According to optB88-vdW//rev-vdW-DF2, the decomposition of surface-bound CH$_{3}$CH$_{2}$CH$_{2}$CH$_{2}$ to surface-bound CH$_{3}$CH$_{2}$CHCH$_{2}$ and hydrogen adatom on Ru(0001) (remark: not checked against measurements) has a reaction energy (each species adsorbed separately) of -0.43 eV.
According to r2SCAN, an O atom (bonded to 2 In and 1 Ga; to 2 In, 1 Ga and 1 Zn without the defect; 2.68 Å from the defect) at an O vacancy (charge +2; the missing O was bonded to 2 In and 1 Zn; nearest metals In at 2.3 Å, In at 2.6 Å, Zn at 2.8 Å, Ga at 2.9 Å and Ga at 3.4 Å) in amorphous oxide with a metal composition of In:Ga:Zn = 3:2:1 (remark: not checked against measurements; a learned potential made the glass; without the cell's charged background, about 0.2 eV higher per unit of positive charge; with the core hole its sign may differ) has an initial-state O 1s binding-energy shift (relative to its element's mean in the defect-free film) of -0.22 eV and an initial-state O 1s binding-energy shift (relative to the same atom without the defect) of 0.16 eV.
According to transition-state theory with Eckart tunneling on PW6B95-D3(BJ)//ωB97X-D3(BJ), the gas-phase abstraction Ni(acac)2 + CH3 → Ni(CH3C(O)CHC(CH2)O)(acac) + CH4 (acac: acetylacetonate) (remark: not checked against measurements; a ground state's spin is unsure) has a log10 of the rate constant in cm³ molecule⁻¹ s⁻¹ (100 °C, high-pressure limit) of -16.9, a log10 of the rate constant in cm³ molecule⁻¹ s⁻¹ (200 °C, high-pressure limit) of -16.3, a log10 of the rate constant in cm³ molecule⁻¹ s⁻¹ (300 °C, high-pressure limit) of -15.8 and a log10 of the rate constant in cm³ molecule⁻¹ s⁻¹ (400 °C, high-pressure limit) of -15.4.
According to ωB97M-V//PBE0-D3(BJ), the gas-phase reaction SiH2I2 → SiI2 + H2 (remark: this method missed its lab check) has an activation enthalpy at 298 K (one step) of 262.2 kJ/mol, a Gibbs energy of activation at 298 K and 1 bar (one step) of 260 kJ/mol, a Gibbs energy of activation at 500 K and 1 bar (one step) of 259 kJ/mol and a Gibbs energy of activation at 700 K and 1 bar (one step) of 258 kJ/mol.
At the DD-PBE0 level, the F_O defect in a-In-Ga-Zn-O with a cation ratio of In:Ga:Zn = 3:1:2 (site-averaged value) (remark: a learned potential made the glass; not checked against measurements; some sites trap no further electrons; some of its traps are shallow in r2SCAN, and may ionise in a larger cell) shows a transition level below conduction band (+1/-1) of -0.51 eV.
According to ωB97X-D3(BJ), the abstraction TS for SiH$_{2}$(CH$_{3}$)$_{2}$(g) + OH(g) → SiH(CH$_{3}$)$_{2}$(g) + H$_{2}$O(g) (on the doublet surface) has a Si-H distance (breaking bond) of 1.50 Å, a Si-H Mayer bond order (breaking bond) of 0.92, a O-H distance (forming bond) of 2.68 Å and a O-H Mayer bond order (forming bond) of 0.00.
At the rev-vdW-DF2//r2SCAN+rVV10 level, the removal of one surface atom as SiCl3(g) on initially bare Si0.5Ge0.5(100), with buckled dimers (p(2×2)), after adsorbing 6.5 HCl per nm² (1.23 nm² cell) (remark: not checked against measurements; a rebuilt layer, which a real surface needn't reach; an upper bound; one random arrangement of the alloy) shows a removal energy (at the easiest site found, with any ligands taken from the surface) of 2.82 eV.
At the binary-encounter-Bethe (BEB) theory on Hartree-Fock orbitals with an ωB97M-V threshold level, gaseous ReO2F (name: fluorodioxorhenium) (remark: not checked against measurements; Hartree-Fock's electronic state may differ from DFT's) shows a total electron-impact ionization cross section at 100 eV of 7.33 Å², a total electron-impact ionization cross section at 200 eV of 6.49 Å², a total electron-impact ionization cross section at 500 eV of 4.16 Å² and a total electron-impact ionization cross section at 1000 eV of 2.62 Å².
According to r2SCAN-D4//ωB97X-D3(BJ), ion-pair dissociation of gaseous Sb(CF$_{3}$) into Sb⁺ and CF$_{3}$⁻ by electron impact (remark: not checked against measurements; an atom's spin-orbit lowering may be too small) has a thermochemical threshold energy at 0 K of 9.32 eV.
According to LAK on r2SCAN geometries, an O atom (bonded to 2 In and 2 Ga; to 1 In and 2 Ga without the defect; 3.03 Å from the defect) at interstitial H (charge -1; as a hydroxyl; nearest metals Ga at 2.5 Å, Ga at 2.6 Å, In at 2.8 Å, Ga at 3.1 Å and Ga at 3.1 Å) in amorphous In-Ga-Zn oxide (In:Ga:Zn = 2:1:1) (remark: such values missed their lab check; a learned potential made the glass; it may ionize in a larger cell; metals trap two of the electrons, and in HSE06 such forms are almost never as stable as charge +1; includes a lasting rearrangement of the glass) has a quadrupole coupling C_Q of ¹⁷O of 3.20 MHz.
At the rev-vdW-DF2 level, monolayer SnSe2 on a polar monolayer of α-In2Se3-type In2S3 (1×1 on 1×1 cells, the polar layer strained to fit, the polar layer's dipole away from SnSe2, which lies on its sixfold side) (remark: not checked against measurements) shows a valence band maximum relative to the vacuum above of -6.165 eV and a conduction band minimum relative to the vacuum above of -5.857 eV.
According to r2SCAN, an Ni-atom interstitial in amorphous SiCN:H film material with hydrogen concentration of 39 at.% (total cell charge +3, mean over cells of the lowest-energy site) (remark: this method missed its lab check; the glass is a bond-switching model; charge or spin leaves the guest in some cells) has a distance from Ni to its nearest atom of 1.77 Å.
At the HSE06 level, O-vacancy defect near the interface of an amorphous SiO$_{2}$ film on amorphous InGaZnO$_{4}$ (model #2) (0.5 Å into the amorphous InGaZnO4 from interface 2, total charge 0, reaction: among the atoms of the O vacancy + H2, a step that breaks In-Si, Zn-O and H-H and forms In-O, In-O, In-O, In-H, Zn-O, Zn-O and Si-H) (remark: one path at one site in one model; a more direct path may be much lower; not checked against measurements) shows a forward barrier of 1.22 eV and a reverse barrier of 2.15 eV.
At the LDA level, cubic zinc-blende Al$_{0.67}$Sc$_{0.33}$N with Ge substituted on 6.25% of the cation sites and 2.08% of the cation sites left vacant for charge compensation (cell and ions relaxed to zero stress, single Al$_{28}$Sc$_{16}$Ge$_{3}$N$_{48}$ SQS cell) (remark: not checked against measurements) shows a lattice constant a of 4.507 Å.
According to PBEsol at r2SCAN's lattice, a nearest-neighbor H$_{i}$–Na$_{Zn}$ pair in zinc-blende ZnS (0 charge state, C_3v configuration) has a bond length H-S (at the defect, 64-site cell, one k-point) of 1.367 Å and a mean distance from Na to 3 S neighbours (for the defect's Na, 64-site cell, one k-point) of 2.527 Å.
According to RPBE//rev-vdW-DF2, the decomposition of surface-bound C$_{2}$H$_{5}$ to surface-bound CH$_{3}$CH and hydrogen adatom on Cu(111) has an activation barrier from the adsorbed reactant of 1.24 eV.